dissociation of adsorbed CNH2 into adsorbed CNH and an adsorbed H atom on Si-terminated PtSi(011) (axes b < a < c) by harmonic transition-state theory on optB88-vdW//rev-vdW-DF2 (remark: the same calculation in rev-vdW-DF2 missed its lab check on barriers; the surface itself rearranges) -> log10 of the forward rate constant in s⁻¹ (200 °C) 4.8, log10 of the forward rate constant in s⁻¹ (300 °C) 6.3, log10 of the forward rate constant in s⁻¹ (400 °C) 7.4
gaseous Mg(thd)2, name: bis(2,2,6,6-tetramethyl-3,5-heptanedionato)magnesium by binary-encounter-Bethe (BEB) theory on Hartree-Fock orbitals with an ωB97M-V threshold (remark: not checked against measurements) -> total electron-impact ionization cross section at 10 eV 0.701 Å², total electron-impact ionization cross section at 12 eV 1.62 Å², total electron-impact ionization cross section at 15 eV 5.52 Å², total electron-impact ionization cross section at 20 eV 17.7 Å², total electron-impact ionization cross section at 30 eV 37.2 Å², total electron-impact ionization cross section at 50 eV 54.6 Å²
near-interfacial V_O in an amorphous HfO2/In3GaZn2O8 bilayer, both layers amorphous, 1.7 Å into the amorphous In3GaZn2O8 from interface 1, at a site bonded to 1 Ga + 2 In + 1 Zn by HSE06 hybrid DFT (remark: one site in one model) -> net spin moment (charge state 0) 0.00 μB, shortest distance across the vacancy, Ga-Zn (charge state 0) 2.78 Å
Ni_ML/Co(0001) (pseudomorphic) by RPBE (remark: the added element's arrangement is assumed) -> d-band centre of top-layer Ni relative to the Fermi level -1.55 eV
bare Cu(111) surface, ordered monolayer of the thiol C4H10S (R-SH → RS* + ½ H2, R = butyl), 4.55 molecules per nm², 1 per cell by rev-vdW-DF2 (remark: not checked against measurements) -> work function of the uncoated surface 5.06 eV
amorphous indium gallium zinc oxide with an atomic ratio of In:Ga:Zn = 3:1:2, O atom (neighbours Ga at 1.85 Å (which has 4 O), In at 2.08 Å (5 O), In at 2.10 Å (6 O); 2.51 Å from the defect) at interstitial H (charge -1; as H on metal; nearest metals In at 1.8 Å, In at 2.1 Å, Zn at 2.6 Å, Ga at 3.1 Å and In at 3.2 Å) by LAK on r²SCAN geometries (remark: such values missed their lab check; a learned potential made the glass; usually not the lowest form at this charge) -> quadrupole coupling C_Q of ¹⁷O 4.70 MHz, field-gradient asymmetry η 0.26
F-covered W(110) at a coverage of 28.3 F atoms/nm², starting from the clean surface, removal of one surface atom as WF4(g), 0.85 nm² cell by r²SCAN+rVV10 (remark: not checked against measurements; a rebuilt layer, which a real surface needn't reach; an upper bound) -> removal energy (at the easiest site found, with any ligands taken from the surface) 4.41 eV
otherwise Br-covered Si(001)-2×1, reaction SiH3CH3(g) → SiH2CH3* + H* (dissociative adsorption) at the two atoms of one dimer (bare Si and bare Si), 2.36 nm² cell by HSE06-D3(BJ)//r²SCAN+rVV10 (remark: r2SCAN+rVV10 missed its lab check on barriers) -> activation barrier (from the adsorbed state) 0.30 eV, transition-state energy (relative to the separated reactants) -0.62 eV, reverse barrier 1.96 eV
Ce-doped tetragonal HfO2 (P42/nmc) with 37.5% of the cation sites substituted, stress-free, one quasi-random Hf20Ce12O64 cell by r2SCAN meta-GGA (remark: not checked against measurements; the tetragonal cell is distorted, and is tetragonal only on average) -> mean optical permittivity 5.58
W in place of one Al atom 2.1 Å below the Al/Co-terminated CoAl(110) surface by rev-vdW-DF2 (remark: this method missed its lab check on pure metals) -> substitution energy (W taken from solid W, Al returned to solid Al) 0.94 eV, segregation energy (from the like site 4.1 Å deep, negative if this site is favored) -0.57 eV
amorphous In-Ga-Zn oxide (In:Ga:Zn = 10:1:1), H atom (neighbours In at 1.80 Å (which has 4 O); nearest O at 2.53 and 2.65 Å) at interstitial H (charge -1; as H on metal; nearest metals In at 1.8 Å, In at 2.7 Å, In at 2.7 Å, In at 3.1 Å and In at 3.1 Å) by LAK on r²SCAN geometries (remark: such values missed their lab check, which had only other elements; a learned potential made the glass; usually not the lowest form at this charge) -> quadrupole coupling C_Q of ²H 0.051 MHz, field-gradient asymmetry η 0.05
TiO2 (structure type: anatase), (100) film at +0.5% biaxial strain, space group Imma by DFT (PBEsol) (remark: not checked against measurements) -> theoretical band gap 2.15 eV